Simulation summary

## SrPtCuAl5 in Imm2
PBEsol results
remark: without LO-TO splitting
top zone-centre optical mode: 424 cm⁻¹

## CsScCdBr6 in P312, selenium-for-bromine substitution, 1 of 18 replaced
r²SCAN results
total spin magnetic moment of the cell: 1 Bohr magnetons
max. atomic spin moment ms: 0.647 Bohr magnetons

## InAl3P4 in Cm
r2SCAN+D4 results
cell volume per atom: 22 Å3/atom

## TiMoSi4 in C2/m
OFR2 results
D(E) averaged from about 0.4 eV below to about 0.4 eV above EF: 0.459 states/eV per atom

## double perovskite LiLa2ReO6, (010) surface, 8.5 Å thick film
PBEsol results
remark: doubtful: the gap is so narrow that the bands may be crossed or inverted
calculated energy gap: 0.0 eV

## Ta6RhPt5 in Immm, (001) surface, 5.9 Å thick film
HISS results
D(E) averaged from about 0.2 eV below to about 0.2 eV above EF: 0.623 states/eV per atom

## CeCoGe3 in I4mm, zirconium-for-cerium substitution, 1 of 5 replaced
r²SCAN results
length of lattice vector a: 4.265 Å
unit-cell parameter c: 9.675 Å
doped-site bond distance d_avg, averaged over the 17 nearest neighbours: 3.227 Å
relative change in mean atomic volume: -1.220 %

## NaLiO2 in P63/mmc, (11-20) surface, 6.6 Å film
HISS results
electron affinity (EA): 0.7 eV

## Pd2Si in P31m, Mn substituting for Pd (11-fold site), 1 in 18
r2SCAN+rVV10 results
ΔE_sub: 0.5 eV

## SrCuGe in P-6m2, (11-20) surface, 10.4 Å thick film
r2SCAN+D3(BJ)+SOC results
calculated energy gap: 0.0 eV

## In3SeF7 in P3m1
rVV10 results
Hill shear modulus: 7.90 GPa
Young's modulus (Voigt–Reuss–Hill average): 20.66 GPa
C11: 66.79 GPa
C12: 23.63 GPa
C13: 3.78 GPa

## InAl3N2P2 in P3m1
r²SCAN results
length of lattice vector a: 3.517 Å
unit-cell parameter c: 12.04 Å